Crystal; Symmetry; Method; Result
half-Heusler ZrPdGe; F-43m; evGW0@r2SCAN; "calculated widest gap near the Fermi level 1.048 eV; calculated gap between filled and empty levels 1.048 eV"
LaTiPt2Zn; I-4m2, no. 119; MACE-MPA-0 (machine-learned potential); "elastic constant C44 24.76 GPa; Poisson's ratio (Hill average) 0.396"